Calculated properties

hydroxylated m-HfO2(-111) slab with 2.3 singly coordinated and 2.3 bridge-bonded OH groups per nm² of surface, Ta atom (in C8H20N2OTa; bonded to 2 N and O, and to 2 O of the surface) of the adsorbed product of the step O-Ta(NtBu)(NEt2)2* + H2O → O-Ta(NtBu)(NEt2)(OH)* + HNEt2 (earlier: Ta(NtBu)(NEt2)3 binds at O-H and loses NEt2 as HNEt2), coverage 0.76 per nm²
functional: HSE06 ΔSCF on r2SCAN+rVV10 geometries
remark: not checked against measurements; the product may have lower forms; less sure for a transition metal in a compound
core-level Ta 4f7/2 binding-energy shift (relative to Ta bonded to 4 N in gaseous Ta(NtBu)(NEt2)3): 1.51 eV

distorted form of the adsorbate-free c-TaN(100) surface, surface Ta atom (bonded to 5 N, and to O of the adsorbate; 0.3 Å below the adsorbate-free surface's top heavy atom) beside reacted MoOCl4 (split into Cl4Mo (on N and Ta) and O (on Ta)), coverage 0.65 per nm²
functional: RPBE ΔSCF on r2SCAN+rVV10 geometries
remark: its lab check passed, but had no case like this; the thin slab distorts; the surface is metastable, as it has a lower form; the slab is probably too thin, so it may be 0.4 eV off; other products may be lower
core-level Ta 4f7/2 binding-energy shift (relative to the substrate's own line): 0.68 eV

bare Ge(100) slab with p(2×2) dimer buckling, Ta atom (bonded to 5 Cl, and to Ge of the surface) of intact adsorbed TaCl5, coverage 0.78 per nm²
functional: PBEsol ΔSCF on r2SCAN+rVV10 geometries
remark: not checked against measurements; less sure, as electrons probably drifted into a level that the hole pulls down; less sure for a transition metal in a compound
core-level Ta 4f7/2 binding-energy shift (relative to Ta bonded to 5 Cl in gaseous TaCl5): -3.14 eV

hydroxylated (0001) surface of hexagonal La2O3 with 10.0 OH groups per nm², Ta atom (in C6H18N3Ta; bonded to 3 N, and to 3 O of the surface) of the adsorbed product of the step O-H* + O-Ta(NMe2)4* → (O)2Ta(NMe2)3* + HNMe2 (earlier: Ta(NMe2)5 binds at O-H and loses NMe2 as HNMe2), coverage 0.83 per nm²
functional: PBEsol ΔSCF on r2SCAN+rVV10 geometries
remark: not checked against measurements; one of several forms of this termination; the surface is metastable, as it has a lower form; the product may have lower forms; a little less sure, as it converged slowly; less sure for a transition metal in a compound
core-level Ta 4f7/2 binding-energy shift (relative to Ta bonded to 5 N in gaseous Ta(NMe2)5): -1.25 eV